Simulation summary

Crystal; System; Method; Remark; Partial-Hessian imaginary frequency (remaining host atoms fixed) [1/cm]; Distance between the attacked Si and the leaving C [Å]; Distance between the attacked Si and the F of the molecule [Å]; F(molecule)–H(transferred) distance [Å]; Distance of the transferred hydrogen atom from the leaving carbon atom [Å]
porous organosilicate glass (SiCOH) with two methyl groups to three Si (modelled as Si27C18O45H54); reaction Si-CH3 + HF → Si-F + CH4 of one molecule with one Si-CH3 bond, at one 1.83 Å bond picked as typical, with the attacked Si bonded to 3 O and 1 C, and the leaving C to 3 H and 1 Si at angles of 110°, 110° and 112° to the bond, at the transition state; r2SCAN+rVV10; the glass is a bond-switching model; 745; 2.08; 1.92; 1.22; 1.31